Calculated properties

When Sn on Si's site next to interstitial O in α-quartz SiO2 in P3221 (charge -2, atom: Si with 5 O at 1.68 to 1.81 Å, 1.8 Å from the defect) is calculated with DFT-r2SCAN, the Si Bader charge q (ground state) is 3.21 e and the Bader charge difference Δq of Si (defective minus pristine crystal) is -0.02 e. When a Si atom (bonded to 2 C and 2 Cl) of intact adsorbed SiMe2Cl2 on clean Si(100)-p(2×2) with buckled dimers (surface coverage 0.85 nm⁻²) is calculated with r2SCAN on r2SCAN+rVV10 geometries (remark: at best metastable, as a reacted form is lower; less sure, as electrons probably drifted into a level that the hole pulls down), the net Bader charge of the core-ionized silicon atom, core-hole charge included is 1.92 e and the Bader electrons gained by the adsorbate upon core-hole creation (overestimates the charge transfer) is 0.23.